First-principles data

We ran PBEsol on Te substituting for Se (site 2 of 3) in Pb7S4Se3 (P1) (1 in 6) and found that its substitutional energy is 0.72 eV. We ran PET-OMat-S (machine-learned potential) on CoPdNi2 (I-4m2) and found that its lowest zone-center optical phonon frequency (negative if imaginary) is 156.1 cm⁻¹. When Rb2OsF2Br4 (C2/m, monoclinic) is calculated with HSE06, the calculated largest gap near E_F is 2.224 eV, the calculated ε(lowest unoccupied) − ε(highest occupied) is 2.224 eV and the maximum atom-resolved spin moment is 1.181 μB. When Dy2IrRu3Si4 (C222, orthorhombic) is calculated with PET-OMat-S (machine-learned potential), the bulk modulus is 161 GPa. We ran HSE06 on Va_Ni[0] in YHfNi (P4/nmm, tetragonal) (24-atom supercell, referenced to the pure elements) (remark: doubtful: it includes the strain energy of another functional's geometry) and found that its formation energy is 2.12 eV. We ran HSE06 on the IrAg2Zn8(001) surface (Immm, orthorhombic) (5.7 Å slab) and found that its WF is 3.91 eV. We ran PET-MAD-S 1.6 (machine-learned potential) on Pb2Sn2SeTe3 (C2/m, monoclinic) and found that its ΔE_f is -0.43 eV atom⁻¹. When the PdAgF4(100) surface (C2/m, monoclinic) (7.1 Å slab) is calculated with HSE06, the DOS within ~0.2 eV of E_F is 0.107 states/eV per atom. When Sn_Al (next to 6 Al and 6 Ga) in Ga2Al3 (R-3m, rhombohedral) (on 1 of 21 sublattice sites) is calculated with PBEsol, the substitutional energy is 0.46 eV. We ran r2SCAN on Mn_Ni in KNa2NiO2 (I4/mmm, tetragonal) (on 1 of 5 sublattice sites) and found that its total spin magnetic moment of the cell is 8 μB. We ran mBEEF on Zn_i[0] in Sr2CuZn2Sb3 (P6_3/mmc, hexagonal) (48-atom supercell, referenced to the pure elements) (remark: doubtful: it includes the strain energy of another functional's geometry) and found that its formation energy is 1.28 eV. We ran r2SCAN on Hf5C4N (C2/m, monoclinic) and found that its DOS within ~0.4 eV of E_F is 0.140 states/eV per atom.